Calculated properties

Calculations on the band of the antisymmetric Si-O stretch of O bonded to C and Si (mixed with the O-C stretch of CH3 bonded to O; one mode per cell) at the reacting site after the step O-H* + Si(nPr)(OMe)3 → O-Si(OMe)3* + C3H8 on a-SiO2 with 4.1 surface OH sites per nm² (1.5 nm² supercell) with PBEsol (remark: not checked against measurements; one small patch, and a learned potential made the glass; the product may have lower forms) yield an infrared intensity (per cell, field normal to the surface) of 66 km/mol.